{"compound": "ordered GaP₀.₆₂₅As₀.₃₇₅", "space_group": "No. 156", "system": "Ge atom occupying a Ga lattice site (Ge_Ga) (site 2 of 8), 1 in every 24 substituted", "method": "PBEsol", "calculated width of the largest electronic gap close to EF [eV]": 0.384, "calculated ε(lowest unoccupied) − ε(highest occupied) [eV]": 0.000}
{"compound": "SrPd2Sb", "space_group": "Pmmn", "method": "PET-OMat-S (machine-learned potential)", "mean atomic volume [Å³/atom]": 24.1}
{"compound": "Pd₂Ni", "space_group": "No. 139", "method": "PBEsol", "wavenumber of the lowest-lying optical phonon at the Brillouin zone centre (negative if imaginary) [cm-1]": 133.3}
{"compound": "NiO2", "space_group": "R-3m", "system": "sheet, 3 layers", "method": "r2SCAN+D3(BJ)", "ionization potential (IP) [eV]": 8.54}
{"compound": "Zr₆RuPt₂Si₆", "space_group": "No. 71", "method": "r2SCAN", "calculated E_gap [eV]": 0.00}
{"compound": "BaCaHgBi2", "space_group": "Cmc21", "method": "SevenNet-l3i5 (machine-learned potential)", "E_form [eV atom⁻¹]": -0.71}
{"compound": "Pt₄Cu", "space_group": "No. 166", "system": "(101̄1) surface plane, 9.4 Å slab", "method": "PBEsol", "density of states within about 0.2 eV of the Fermi energy [states/eV per atom]": 1.382}
{"compound": "Pt₃Ni", "system": "(100)-oriented film, around 8 Å in thickness", "method": "WC", "density of states within about 0.2 eV of the Fermi energy [states/eV per atom]": 1.680, "spin polarization P close to the Fermi level [%]": -21.57, "largest atomic spin magnetic moment [μ_B]": 0.718}
{"compound": "NaLi₃Ca₄Tl₄Sn₄", "space_group": "No. 215", "method": "HSE06", "alloy formation enthalpy from the F4̄3m parent compounds NaCaTlSn and LiCaTlSn [meV atom⁻¹]": 1.486}
{"compound": "HoCu2Si2", "space_group": "I4/mmm", "system": "(100) surface, 7.8 Å film", "method": "PBEsol", "E_vac − EF [eV]": 4.12}
{"compound": "RbMgRhCl6", "space_group": "P312", "system": "(11-20) surface, 12.5 Å film", "method": "HSE06", "average nearest-neighbor distance [angstrom]": 2.423, "distance between the top and bottom atomic planes of the slab [angstrom]": 12.25, "shortest nearest-neighbor distance [angstrom]": 2.228}
{"compound": "NiPdAuZn3", "space_group": "I4/mmm", "method": "r2SCAN", "ρ [g/cm^3]": 11.28, "average nearest-neighbor distance [angstrom]": 2.600, "cell length a [angstrom]": 3.939, "c [angstrom]": 21.19, "mean Au–neighbor distance (13 nearest neighbors) [angstrom]": 2.800, "mean Pd–neighbor distance (13 nearest neighbors) [angstrom]": 2.796}